First-principles data

| crystal | space group | case | theory | remark | result | measured |
|---|---|---|---|---|---|---|
| LiCuB2C2 | Imm2 | +0.8% uniaxial strain along [001] | PET-OMAD-S (machine-learned potential) | - | mean atomic volume 8.1 Å³ per atom | - |
| α-bismuth ferrite | - | - | DFT-PBE | - | computed min. direct gap 1.095 eV | - |
| rock-salt NaF | Fm-3m | - | PW91 | doubtful | harmonic average of the effective mass of holes over crystal directions 2.529 m_e | - |
| zirconium titanium telluride Zr6TiTe2 | P-62m, no. 189 | - | SevenNet-0 (machine-learned potential) | - | stiffness matrix element C44 26.54 GPa; Poisson's ratio (Hill) 0.364; polycrystalline longitudinal sound velocity 4.151 km/s; shear sound speed (polycrystalline) 1.922 km/s; Debye temperature derived from elastic moduli 228.6 K | - |
| Pb2HgS2Te | I4mm | - | LAK | doubtful: it includes the strain energy of another functional's geometry | enthalpy of formation -0.27 eV/atom | - |
| ZrScInC | P-6m2 | -3% biaxial strain in the (10-10) plane | DFT-r2SCAN | - | computed band-gap energy 0.00 eV | - |
| GeSiO4 | Pc, no. 7 | +3% biaxial (001) strain at constant perpendicular cell length | CHGNet 0.3.0 (machine-learned potential) | - | strain energy per atom 4.746 meV per atom; half-trace of the in-plane stress tensor (compression negative) 1.490 GPa | - |
| beta-silicon carbide | - | under biaxial strain of +0.5% in the (001) plane | DFT-PBEsol | - | harmonic average of the effective mass of holes over crystal directions 0.587 m_e; strain energy per atom 0.669 meV per atom; half-trace of the in-plane stress tensor (compression negative) 2.111 GPa | unstrained SiC (3C, F-43m): hole mass 0.45 m_e |